Calculated properties

orthorhombic Mo<sub>4</sub>W<sub>3</sub> (space group Fmm2, #42), pressurized to 4 GPa
functional: r2SCAN meta-GGA
density of states within about 0.2 eV of the Fermi level: 0.519 states/eV per atom

rhombohedral Al<sub>3</sub>Ir<sub>3</sub>Si (space group R-3m, #166)
functional: HSE06 hybrid DFT
density of states within about 0.2 eV of the Fermi level: 0.356 states/eV per atom
shear modulus (Hill average): 86.06 GPa
Young's modulus (Hill average): 228.2 GPa
elastic constant C11: 358.3 GPa
elastic constant C12: 176.2 GPa
elastic constant C13: 134.8 GPa